Relaxed structures from a DFT study of interstitial C near the interface of Al2O3 on 4H-SiC(0001)

They can include metastable forms and reference structures, such as a clean host or a free molecule. Learned potentials proposed many of the starting structures, and made any amorphous part.

A periodic cell (Al50C76H4O81Si75, charge -1, net moment 1 μB), relaxed in r2SCAN:
286
Lattice="11.0974 0 0 -0.4268 11.0892 0 0.2194 0.2714 24.2736" pbc="T T T"
C 8.181 0.774 0.111
C 10.331 3.054 0.201
C 7.319 3.725 0.198
C 4.289 4.417 0.156
C 6.487 6.636 0.21
C 0.441 8.183 0.193
C 5.587 9.607 0.17
C 0.06 0.062 0.276
C 5.178 1.492 0.298
C 3.433 7.489 0.257
C 8.678 8.89 0.251
C 2.589 10.454 0.273
C 2.218 2.313 0.36
C 1.297 5.213 0.361
C 9.463 5.956 0.407
Si 6.488 0.243 0.797
Si 8.61 2.497 0.779
Si 5.613 3.246 0.827
Si 4.743 6.168 0.754
Si 6.892 8.379 0.783
Si 9.002 10.66 0.848
Si 0.462 1.811 0.863
Si 7.734 5.428 0.888
Si 1.708 6.992 0.854
Si 3.925 9.183 0.891
Si 0.876 9.872 0.875
Si 3.496 1.049 0.971
Si 2.647 4.033 0.984
Si 10.709 4.716 1.035
Si 9.916 7.675 0.975
C 6.475 0.274 2.714
C 8.606 2.497 2.706
C 5.61 3.244 2.729
C 4.737 6.204 2.689
C 6.908 8.418 2.699
C 9.026 10.646 2.742
C 3.48 1.034 2.812
C 0.498 1.769 2.75
C 2.634 4.002 2.822
C 7.734 5.45 2.767
C 1.756 6.943 2.756
C 9.884 7.685 2.822
C 3.893 9.179 2.763
C 0.921 9.898 2.76
C 10.726 4.713 2.861
Si 1.764 0.528 3.409
Si 9.875 1.281 3.386
Si 6.9 2.007 3.358
Si 3.925 2.765 3.426
Si 0.93 3.474 3.423
Si 8.998 4.211 3.413
Si 6.018 4.972 3.372
Si 3.05 5.736 3.408
Si 0.065 6.457 3.442
Si 8.162 7.184 3.393
Si 5.19 7.924 3.353
Si 2.19 8.664 3.405
Si 10.305 9.421 3.406
Si 7.321 10.14 3.373
Si 4.35 10.886 3.405
C 1.774 0.519 5.294
C 9.879 1.284 5.285
C 6.895 2.012 5.266
C 3.921 2.751 5.306
C 0.95 3.456 5.273
C 9.009 4.227 5.287
C 6.015 4.974 5.26
C 3.045 5.719 5.3
C 0.059 6.449 5.307
C 8.157 7.196 5.274
C 5.183 7.926 5.262
C 2.193 8.657 5.296
C 10.306 9.425 5.283
C 7.318 10.142 5.272
C 4.338 10.881 5.289
Si 6.471 0.288 5.91
Si 3.483 1.023 5.92
Si 0.499 1.752 5.926
Si 8.593 2.514 5.928
Si 5.63 3.253 5.923
Si 2.635 3.981 5.93
Si 10.761 4.681 5.864
Si 7.717 5.472 5.897
Si 4.753 6.207 5.924
Si 1.756 6.936 5.948
Si 9.864 7.702 5.907
Si 6.886 8.421 5.923
Si 3.902 9.153 5.918
Si 0.914 9.885 5.936
Si 9.021 10.648 5.92
C 10.804 4.63 7.677
C 6.461 0.29 7.794
C 3.487 1.021 7.799
C 0.51 1.735 7.806
C 8.589 2.523 7.821
C 5.649 3.267 7.812
C 2.643 3.976 7.813
C 7.727 5.499 7.758
C 4.749 6.213 7.813
C 1.744 6.925 7.835
C 9.845 7.701 7.766
C 6.871 8.433 7.816
C 3.892 9.155 7.809
C 0.911 9.859 7.821
C 9.015 10.653 7.804
Si 9.526 5.886 8.235
Si 8.153 0.798 8.441
Si 5.199 1.539 8.421
Si 2.215 2.251 8.436
Si 10.315 2.976 8.42
Si 4.348 4.478 8.434
Si 1.325 5.19 8.449
Si 8.58 8.924 8.45
Si 2.612 10.389 8.444
Si 10.741 11.101 8.432
Si 7.365 3.818 8.487
Si 6.463 6.705 8.467
Si 3.448 7.432 8.452
Si 0.431 8.119 8.486
Si 5.595 9.66 8.453
C 9.835 5.613 9.883
C 8.113 0.837 10.339
C 5.194 1.557 10.296
C 2.236 2.243 10.35
C 10.344 2.842 10.315
C 4.367 4.474 10.333
C 3.388 7.446 10.349
C 8.524 9.05 10.334
C 2.615 10.412 10.347
C 10.748 11.065 10.318
C 7.348 3.854 10.427
C 1.425 5.13 10.372
C 6.353 6.756 10.364
C 0.43 8.144 10.404
C 5.558 9.681 10.354
C 9.083 6.365 10.787
Si 0.536 1.673 10.908
Si 8.589 2.545 10.908
Si 5.656 3.266 10.923
Si 2.693 3.955 10.943
Si 10.814 4.546 10.866
Si 4.682 6.234 10.936
Si 3.863 9.157 10.947
Si 8.99 10.729 10.911
Si 6.412 0.309 10.977
Si 3.516 1.045 10.954
Si 1.697 6.875 10.976
Si 6.835 8.471 10.996
Si 0.927 9.86 10.966
Si 9.79 7.932 11.133
Si 7.556 5.62 11.265
H 0.591 1.63 12.386
O 10.459 4.689 12.424
H 4.634 6.193 12.434
O 6.199 0.345 12.615
O 3.663 1.14 12.64
O 8.469 2.464 12.586
O 5.637 3.195 12.604
O 2.806 3.984 12.635
O 6.865 8.394 12.604
O 3.763 9.241 12.609
O 0.967 9.729 12.618
O 9.083 10.817 12.554
O 1.815 6.845 12.651
O 9.688 8.082 12.789
O 7.668 5.788 12.905
Al 4.27 10.812 13.467
Al 4.047 2.909 13.555
Al 8 7.533 13.63
Al 9.565 1.119 13.743
Al 9.392 4.093 13.67
Al 2.022 8.513 13.659
Al 6.92 2.382 13.771
Al 10.052 9.539 13.814
Al 2.579 5.445 13.903
O 10.39 2.658 14.123
O 10.451 11.19 14.472
O 7.977 1.063 14.623
O 5.167 1.982 14.649
O 7.788 3.759 14.637
O 2.751 10.135 14.615
O 3.956 4.422 14.723
O 2.886 7.118 14.725
O 8.544 9.08 14.707
O 0.46 8.876 14.807
O 2.056 1.651 14.895
O 1.292 4.565 14.946
Al 1.091 11.015 14.855
O 9.79 5.264 15.023
Al 0.757 2.804 15.059
O 5.176 10.481 15.146
O 7.66 6.896 15.328
Al 7.986 5.183 15.698
Al 6.717 11.189 15.783
Al 0.162 5.512 15.957
Al 3.844 9.631 16.071
Al 4.759 1.393 16.245
Al 8.123 8.446 16.301
Al 4.455 4.421 16.408
Al 2.846 7.188 16.48
O 10.976 2.418 16.631
O 0.972 6.927 16.6
Al 0.38 8.656 16.631
O 0.604 10.696 16.637
O 6.236 4.42 16.763
O 4.55 8.019 16.828
O 6.415 1.404 16.898
O 2.333 8.903 16.88
O 7.351 10.057 16.966
O 3.496 11.137 17.041
O 4.063 2.798 17.126
O 9.705 8.504 17.171
O 8.909 5.091 17.302
O 3.258 5.56 17.26
Al 0.249 0.967 17.552
O 0.366 4.73 17.623
Al 6.864 2.978 17.671
Al 10.052 3.597 17.741
O 7.292 7.481 17.775
Al 1.942 10.479 17.859
O 8.541 2.649 18.082
Al 5.619 7.791 18.231
O 1.858 1.142 18.376
Al 1.895 5.186 18.411
Al 8.645 6.484 18.361
Al 3.303 2.143 18.573
O 0.586 9.068 18.623
O 9.684 11.255 18.555
Al 7.105 10.333 18.728
O 5.534 9.491 18.919
Al 9.906 9.091 18.992
O 10.64 2.652 19.231
O 2.401 3.582 19.203
O 6.17 3.467 19.347
Al 9.164 1.49 19.395
O 9.824 7.247 19.421
O 2.672 10.047 19.381
O 4.612 1.2 19.473
O 5.355 6.46 19.524
O 7.373 0.84 19.571
O 8.194 9.325 19.626
O 1.704 6.45 19.679
Al 4.297 10.484 19.683
O 8.141 5.502 19.757
Al 1.791 8.427 19.825
Al 6.477 5.12 19.938
Al 1.031 2.843 20.096
Al 5.946 2.05 20.439
O 3.41 8.154 20.571
Al 9.44 6.283 20.917
O 10.22 9.704 20.94
O 1.527 1.372 21.033
Al 4.426 6.905 21.071
O 9.63 1.176 21.195
O 0.691 4.183 21.173
Al 1.511 5.815 21.423
Al 8.53 9.186 21.413
O 4.525 10.342 21.443
Al 11.164 0.269 21.472
O 1.38 9.062 21.516
O 4.44 2.56 21.592
O 3.427 5.476 21.595
O 11.026 6.839 21.728
O 8.288 7.393 21.701
O 7.219 2.344 21.787
O 6.455 5.147 21.776
O 5.743 7.888 21.846
O 9.261 4.685 22.002
Al 3.035 9.336 22.032
O 7.283 10.365 21.964
Al 3.003 1.441 22.11
Al 8.274 0.948 22.376
Al 7.668 3.958 22.512
Al 0.005 8.517 22.527
Al 5.768 9.604 22.483
Al 3.951 4.064 22.603
Al 6.892 6.785 22.561
Al 10.855 4.192 22.72
O 2.752 10.957 23.019
O 0.388 0.311 23.125
O 3.528 8.024 23.097
O 9.374 9.134 23.108
O 2.613 2.815 23.157
O 1.238 5.249 23.205
H 5.375 1.752 23.478
H 9.735 6.278 23.594

A periodic cell (Al50C76H4O81Si75), relaxed in r2SCAN:
286
Lattice="11.0974 0 0 -0.4268 11.0892 0 0.2194 0.2714 24.2736" pbc="T T T"
C 8.166 0.772 0.118
C 10.316 3.054 0.208
C 7.304 3.722 0.203
C 4.27 4.415 0.162
C 6.472 6.633 0.215
C 0.425 8.183 0.199
C 5.572 9.605 0.175
C 0.044 0.062 0.288
C 5.161 1.488 0.3
C 3.416 7.488 0.261
C 8.663 8.889 0.255
C 2.573 10.451 0.279
C 2.202 2.312 0.367
C 1.281 5.213 0.368
C 9.448 5.955 0.414
Si 6.473 0.24 0.798
Si 8.595 2.495 0.782
Si 5.596 3.241 0.823
Si 4.725 6.167 0.75
Si 6.877 8.377 0.784
Si 0.446 1.813 0.872
Si 7.718 5.425 0.89
Si 1.691 6.993 0.857
Si 3.909 9.181 0.893
Si 0.859 9.871 0.881
Si 8.987 10.657 0.853
Si 3.479 1.046 0.973
Si 2.627 4.031 0.99
Si 10.693 4.715 1.04
Si 9.901 7.674 0.978
C 6.458 0.272 2.718
C 8.59 2.495 2.714
C 5.589 3.238 2.726
C 4.716 6.205 2.686
C 6.892 8.416 2.703
C 3.46 1.031 2.817
C 0.479 1.774 2.767
C 2.608 4 2.833
C 7.717 5.446 2.774
C 1.737 6.945 2.763
C 9.868 7.682 2.83
C 3.877 9.179 2.768
C 0.901 9.898 2.772
C 9.01 10.642 2.751
C 10.707 4.715 2.869
Si 5.173 7.924 3.349
Si 1.744 0.53 3.413
Si 9.858 1.276 3.391
Si 6.882 2.005 3.354
Si 3.901 2.762 3.42
Si 0.902 3.481 3.442
Si 8.985 4.208 3.416
Si 5.992 4.968 3.354
Si 3.03 5.736 3.403
Si 0.048 6.455 3.447
Si 8.146 7.183 3.391
Si 2.174 8.666 3.407
Si 10.286 9.415 3.415
Si 7.305 10.138 3.374
Si 4.333 10.886 3.405
C 5.976 4.966 5.236
C 1.75 0.526 5.303
C 9.862 1.274 5.297
C 6.877 2.01 5.265
C 3.891 2.749 5.3
C 0.91 3.474 5.311
C 8.996 4.223 5.299
C 3.023 5.721 5.297
C 0.046 6.449 5.32
C 8.142 7.189 5.278
C 5.168 7.927 5.264
C 2.179 8.664 5.302
C 10.287 9.412 5.304
C 7.303 10.139 5.278
C 4.321 10.884 5.293
Si 6.456 0.286 5.909
Si 3.462 1.023 5.917
Si 0.474 1.756 5.936
Si 8.576 2.504 5.923
Si 5.599 3.246 5.901
Si 2.614 3.984 5.923
Si 10.728 4.71 5.909
Si 7.673 5.457 5.852
Si 4.729 6.208 5.907
Si 1.747 6.944 5.944
Si 9.851 7.683 5.92
Si 6.873 8.419 5.919
Si 3.892 9.158 5.917
Si 0.898 9.891 5.936
Si 9.004 10.635 5.932
C 7.632 5.456 7.689
C 6.453 0.29 7.797
C 3.465 1.024 7.799
C 0.483 1.756 7.824
C 8.582 2.512 7.82
C 5.604 3.248 7.788
C 2.622 3.979 7.807
C 10.753 4.701 7.782
C 4.719 6.214 7.796
C 1.743 6.94 7.835
C 9.844 7.647 7.803
C 6.871 8.426 7.817
C 3.89 9.165 7.811
C 0.897 9.877 7.823
C 9.006 10.626 7.827
Si 9.357 5.855 8.245
Si 8.15 0.781 8.448
Si 5.177 1.528 8.416
Si 2.2 2.257 8.441
Si 10.299 3.003 8.441
Si 7.303 3.771 8.432
Si 4.332 4.481 8.424
Si 1.351 5.206 8.45
Si 6.422 6.705 8.435
Si 3.448 7.446 8.449
Si 2.608 10.398 8.446
Si 10.723 11.114 8.446
Si 0.444 8.149 8.473
Si 8.585 8.881 8.481
Si 5.598 9.661 8.455
C 9.002 5.852 9.964
C 8.142 0.818 10.349
C 5.189 1.555 10.291
C 10.328 3.02 10.329
C 4.377 4.482 10.321
C 6.312 6.772 10.331
C 3.42 7.474 10.345
C 2.632 10.435 10.348
C 10.738 11.116 10.337
C 2.226 2.266 10.358
C 7.309 3.81 10.366
C 1.498 5.179 10.351
C 0.498 8.2 10.383
C 8.584 8.921 10.392
C 5.59 9.688 10.357
C 10.017 6.138 10.809
Si 0.503 1.754 10.914
Si 8.591 2.562 10.905
Si 5.637 3.259 10.916
Si 2.722 3.971 10.939
Si 4.677 6.239 10.944
Si 9.001 10.68 10.942
Si 6.422 0.318 10.981
Si 3.514 1.061 10.963
Si 10.981 4.647 11.044
Si 7.556 5.613 11.007
Si 1.757 6.929 10.972
Si 6.838 8.45 11.012
Si 3.888 9.18 10.953
Si 0.949 9.916 10.976
Si 9.931 7.874 11.216
H 0.526 1.715 12.392
H 4.646 6.191 12.438
O 6.205 0.365 12.614
O 3.663 1.156 12.643
O 8.488 2.495 12.575
O 5.633 3.206 12.592
O 2.816 4.009 12.628
O 10.749 4.524 12.615
O 7.962 5.865 12.583
O 1.813 6.878 12.641
O 6.845 8.365 12.618
O 3.785 9.263 12.608
O 0.976 9.744 12.618
O 9.078 10.797 12.579
O 9.736 8.078 12.834
Al 4.279 10.825 13.476
Al 4.043 2.917 13.564
Al 8.039 7.529 13.592
Al 9.431 4.078 13.696
Al 2.016 8.522 13.679
Al 9.561 1.1 13.774
Al 6.917 2.403 13.761
Al 2.569 5.437 13.931
Al 10.064 9.542 13.856
O 10.345 2.622 14.222
O 10.461 11.188 14.484
O 7.961 1.083 14.621
O 5.171 1.992 14.648
O 7.764 3.833 14.557
O 2.751 10.137 14.615
O 3.959 4.424 14.728
O 2.874 7.112 14.727
O 8.541 9.073 14.702
O 0.466 8.876 14.82
O 2.061 1.663 14.891
Al 1.102 11.029 14.878
O 1.301 4.557 14.988
O 9.793 5.264 15.036
Al 0.754 2.802 15.094
O 5.176 10.489 15.142
O 7.65 6.865 15.252
Al 7.982 5.176 15.714
Al 6.713 11.197 15.788
Al 0.16 5.51 15.985
Al 3.848 9.634 16.075
Al 4.761 1.402 16.249
Al 8.112 8.431 16.286
Al 4.461 4.423 16.417
Al 2.847 7.189 16.487
O 0.977 6.927 16.612
O 0.606 10.704 16.648
O 11 2.42 16.671
Al 0.382 8.652 16.651
O 6.253 4.408 16.754
O 4.553 8.019 16.818
O 6.416 1.407 16.901
O 2.335 8.906 16.88
O 7.348 10.053 16.959
O 3.496 11.143 17.034
O 4.068 2.803 17.134
O 9.696 8.489 17.164
O 8.91 5.09 17.306
O 3.264 5.562 17.268
Al 0.254 0.967 17.588
Al 6.864 2.972 17.691
O 0.361 4.739 17.651
O 7.285 7.46 17.734
Al 10.058 3.594 17.767
Al 1.95 10.482 17.862
O 8.544 2.648 18.093
Al 5.619 7.789 18.224
O 1.869 1.139 18.392
Al 1.899 5.186 18.425
Al 8.648 6.489 18.363
Al 3.307 2.146 18.584
O 0.579 9.064 18.62
O 9.68 11.241 18.567
Al 7.101 10.332 18.724
O 5.531 9.487 18.914
Al 9.898 9.095 18.997
O 10.642 2.635 19.247
O 2.402 3.582 19.214
Al 9.159 1.481 19.408
O 6.163 3.468 19.354
O 9.82 7.251 19.427
O 2.673 10.039 19.38
O 4.614 1.196 19.476
O 5.355 6.463 19.52
O 7.371 0.836 19.57
O 8.181 9.312 19.623
O 1.7 6.453 19.687
Al 4.296 10.478 19.689
O 8.135 5.508 19.756
Al 1.784 8.426 19.829
Al 6.473 5.122 19.943
Al 1.033 2.841 20.109
Al 5.935 2.05 20.449
O 3.401 8.154 20.579
Al 9.433 6.284 20.922
O 10.207 9.701 20.946
O 1.519 1.366 21.043
Al 4.419 6.902 21.068
O 9.62 1.17 21.206
O 0.685 4.184 21.179
Al 1.503 5.817 21.43
Al 8.517 9.183 21.415
O 4.514 10.342 21.449
Al 11.155 0.266 21.483
O 1.368 9.066 21.517
O 4.426 2.557 21.598
O 3.419 5.475 21.598
O 11.018 6.839 21.735
O 8.279 7.391 21.707
O 7.208 2.341 21.793
O 6.448 5.145 21.778
O 5.73 7.885 21.853
O 9.251 4.684 22.005
Al 3.023 9.334 22.035
O 7.27 10.362 21.967
Al 2.992 1.436 22.119
Al 8.261 0.943 22.382
Al 7.66 3.955 22.514
Al -0.007 8.518 22.528
Al 5.756 9.601 22.487
Al 3.934 4.061 22.606
Al 6.882 6.783 22.564
Al 10.845 4.19 22.723
O 2.74 10.952 23.028
O 0.379 0.318 23.137
O 3.51 8.025 23.104
O 9.362 9.136 23.114
O 2.599 2.81 23.166
O 1.227 5.246 23.213
H 5.356 1.742 23.48
H 9.721 6.276 23.601

A periodic cell (Al50C76H4O81Si75), relaxed in r2SCAN:
286
Lattice="11.0974 0 0 -0.4268 11.0892 0 0.2194 0.2714 24.2736" pbc="T T T"
C 8.166 0.772 0.118
C 10.316 3.054 0.208
C 7.304 3.722 0.203
C 4.27 4.415 0.162
C 6.472 6.633 0.215
C 0.425 8.183 0.199
C 5.572 9.605 0.175
C 0.044 0.062 0.288
C 5.161 1.488 0.3
C 3.416 7.488 0.261
C 8.663 8.889 0.255
C 2.573 10.451 0.279
C 2.202 2.312 0.367
C 1.281 5.213 0.368
C 9.448 5.955 0.414
Si 6.472 0.24 0.798
Si 8.595 2.495 0.782
Si 5.595 3.242 0.823
Si 4.725 6.167 0.75
Si 6.877 8.377 0.784
Si 0.446 1.813 0.872
Si 7.718 5.425 0.89
Si 1.691 6.993 0.857
Si 3.909 9.181 0.893
Si 0.859 9.871 0.881
Si 8.986 10.657 0.852
Si 3.478 1.046 0.973
Si 2.627 4.031 0.99
Si 10.693 4.715 1.04
Si 9.901 7.674 0.978
C 6.458 0.272 2.718
C 8.59 2.495 2.714
C 5.589 3.238 2.726
C 4.716 6.205 2.686
C 6.892 8.417 2.703
C 3.46 1.031 2.816
C 0.479 1.774 2.767
C 2.608 4 2.833
C 7.717 5.446 2.774
C 1.737 6.945 2.763
C 9.868 7.682 2.83
C 3.877 9.179 2.768
C 0.901 9.898 2.772
C 9.01 10.642 2.751
C 10.707 4.715 2.869
Si 5.173 7.924 3.349
Si 1.744 0.53 3.413
Si 9.857 1.276 3.391
Si 6.882 2.005 3.354
Si 3.901 2.762 3.419
Si 0.902 3.481 3.442
Si 8.985 4.208 3.415
Si 5.992 4.968 3.354
Si 3.03 5.736 3.403
Si 0.048 6.455 3.447
Si 8.146 7.183 3.391
Si 2.174 8.666 3.407
Si 10.286 9.415 3.415
Si 7.305 10.138 3.374
Si 4.333 10.886 3.405
C 5.976 4.966 5.236
C 1.75 0.526 5.303
C 9.861 1.274 5.297
C 6.877 2.01 5.265
C 3.891 2.749 5.3
C 0.909 3.474 5.311
C 8.995 4.223 5.299
C 3.022 5.721 5.297
C 0.046 6.449 5.32
C 8.141 7.189 5.277
C 5.168 7.927 5.264
C 2.179 8.664 5.302
C 10.287 9.412 5.304
C 7.303 10.139 5.278
C 4.321 10.884 5.292
Si 6.456 0.286 5.909
Si 3.462 1.023 5.917
Si 0.474 1.756 5.936
Si 8.576 2.504 5.923
Si 5.599 3.246 5.901
Si 2.614 3.984 5.923
Si 10.728 4.71 5.909
Si 7.673 5.457 5.852
Si 4.729 6.208 5.907
Si 1.746 6.944 5.944
Si 9.851 7.683 5.92
Si 6.872 8.419 5.918
Si 3.892 9.158 5.917
Si 0.898 9.891 5.936
Si 9.004 10.635 5.932
C 7.632 5.456 7.689
C 6.453 0.29 7.796
C 3.465 1.024 7.799
C 0.483 1.756 7.824
C 8.582 2.512 7.82
C 5.604 3.248 7.788
C 2.622 3.979 7.807
C 10.753 4.701 7.782
C 4.719 6.214 7.796
C 1.743 6.94 7.835
C 9.844 7.647 7.803
C 6.872 8.426 7.817
C 3.89 9.165 7.811
C 0.897 9.877 7.823
C 9.006 10.626 7.827
Si 9.357 5.855 8.245
Si 8.15 0.781 8.448
Si 5.177 1.528 8.416
Si 2.2 2.257 8.441
Si 10.299 3.003 8.441
Si 7.303 3.771 8.432
Si 4.331 4.481 8.424
Si 1.351 5.206 8.45
Si 6.422 6.705 8.435
Si 3.448 7.446 8.449
Si 2.608 10.398 8.446
Si 10.723 11.114 8.446
Si 0.443 8.149 8.473
Si 8.585 8.881 8.481
Si 5.598 9.661 8.455
C 9.001 5.852 9.964
C 8.142 0.818 10.349
C 5.189 1.555 10.291
C 10.328 3.02 10.329
C 4.377 4.482 10.321
C 6.312 6.772 10.331
C 3.42 7.474 10.345
C 2.632 10.435 10.348
C 10.738 11.116 10.337
C 2.226 2.267 10.358
C 7.309 3.81 10.365
C 1.498 5.179 10.351
C 0.497 8.2 10.383
C 8.584 8.921 10.392
C 5.59 9.688 10.356
C 10.017 6.138 10.809
Si 0.503 1.754 10.914
Si 8.591 2.562 10.904
Si 5.637 3.259 10.916
Si 2.722 3.971 10.939
Si 4.677 6.239 10.944
Si 9.001 10.68 10.942
Si 6.422 0.318 10.981
Si 3.514 1.061 10.963
Si 10.981 4.647 11.044
Si 7.556 5.613 11.007
Si 1.757 6.929 10.972
Si 6.838 8.45 11.012
Si 3.888 9.18 10.953
Si 0.949 9.916 10.975
Si 9.931 7.874 11.216
H 0.525 1.715 12.392
H 4.646 6.191 12.438
O 6.205 0.365 12.614
O 3.663 1.155 12.642
O 8.488 2.495 12.575
O 5.633 3.206 12.591
O 2.816 4.009 12.628
O 10.749 4.524 12.615
O 7.962 5.865 12.583
O 1.813 6.878 12.641
O 6.845 8.365 12.618
O 3.785 9.263 12.607
O 0.976 9.744 12.618
O 9.078 10.797 12.579
O 9.736 8.078 12.834
Al 4.279 10.825 13.476
Al 4.042 2.917 13.564
Al 8.039 7.529 13.592
Al 9.431 4.078 13.696
Al 2.016 8.522 13.679
Al 9.561 1.1 13.774
Al 6.917 2.403 13.761
Al 2.569 5.437 13.931
Al 10.064 9.542 13.856
O 10.345 2.622 14.222
O 10.461 11.188 14.483
O 7.961 1.083 14.621
O 5.171 1.993 14.648
O 7.764 3.833 14.557
O 2.751 10.137 14.615
O 3.959 4.424 14.728
O 2.874 7.112 14.727
O 8.541 9.073 14.702
O 0.466 8.876 14.819
O 2.06 1.663 14.891
Al 1.102 11.029 14.878
O 1.301 4.557 14.988
O 9.793 5.264 15.036
Al 0.753 2.802 15.094
O 5.176 10.489 15.142
O 7.65 6.865 15.252
Al 7.982 5.176 15.714
Al 6.713 11.197 15.788
Al 0.16 5.51 15.985
Al 3.848 9.634 16.074
Al 4.761 1.402 16.248
Al 8.112 8.431 16.286
Al 4.461 4.423 16.417
Al 2.847 7.189 16.487
O 0.977 6.927 16.612
O 0.606 10.705 16.648
O 10.999 2.42 16.671
Al 0.381 8.652 16.651
O 6.253 4.408 16.753
O 4.552 8.019 16.818
O 6.416 1.407 16.901
O 2.335 8.906 16.88
O 7.348 10.053 16.958
O 3.496 11.143 17.034
O 4.068 2.803 17.134
O 9.696 8.489 17.164
O 8.91 5.09 17.306
O 3.264 5.562 17.268
Al 0.254 0.967 17.587
Al 6.864 2.972 17.691
O 0.36 4.739 17.651
O 7.285 7.46 17.734
Al 10.058 3.594 17.767
Al 1.95 10.482 17.862
O 8.544 2.649 18.093
Al 5.619 7.789 18.224
O 1.868 1.139 18.392
Al 1.899 5.187 18.425
Al 8.647 6.489 18.362
Al 3.307 2.146 18.584
O 0.579 9.064 18.62
O 9.68 11.241 18.567
Al 7.101 10.332 18.724
O 5.53 9.487 18.914
Al 9.898 9.095 18.997
O 10.642 2.635 19.247
O 2.402 3.582 19.214
Al 9.159 1.481 19.408
O 6.163 3.468 19.354
O 9.82 7.25 19.426
O 2.673 10.039 19.38
O 4.614 1.196 19.476
O 5.355 6.463 19.52
O 7.371 0.836 19.57
O 8.181 9.312 19.623
O 1.7 6.453 19.687
Al 4.295 10.478 19.689
O 8.135 5.508 19.756
Al 1.784 8.426 19.829
Al 6.473 5.122 19.943
Al 1.033 2.841 20.109
Al 5.935 2.05 20.449
O 3.401 8.154 20.579
Al 9.433 6.284 20.922
O 10.207 9.701 20.946
O 1.519 1.366 21.043
Al 4.419 6.902 21.068
O 9.62 1.17 21.206
O 0.685 4.184 21.179
Al 1.503 5.817 21.43
Al 8.516 9.183 21.415
O 4.513 10.342 21.449
Al 11.155 0.266 21.483
O 1.368 9.066 21.517
O 4.425 2.557 21.598
O 3.419 5.476 21.598
O 11.017 6.839 21.735
O 8.279 7.391 21.707
O 7.207 2.341 21.793
O 6.448 5.146 21.778
O 5.73 7.885 21.853
O 9.251 4.684 22.005
Al 3.023 9.334 22.035
O 7.27 10.362 21.967
Al 2.991 1.436 22.119
Al 8.261 0.943 22.382
Al 7.659 3.955 22.514
Al -0.007 8.518 22.528
Al 5.756 9.601 22.486
Al 3.934 4.061 22.606
Al 6.882 6.783 22.564
Al 10.845 4.19 22.723
O 2.74 10.952 23.028
O 0.379 0.318 23.137
O 3.51 8.025 23.104
O 9.361 9.136 23.114
O 2.599 2.811 23.166
O 1.227 5.246 23.213
H 5.356 1.742 23.48
H 9.721 6.276 23.601
